crystal, symmetry, theory, c44 [GPa], Poisson's ratio (Hill), Vickers hardness (empirical model) [GPa], longitudinal wave velocity of the polycrystalline aggregate [km/s], S-wave velocity of the polycrystalline material [km/s], Debye characteristic temperature from elastic data [K]
BGaP2, P-4m2, PET-OMat-S (machine-learned potential), 92.35, 0.221, 11.45, 7.545, 4.517, 591.6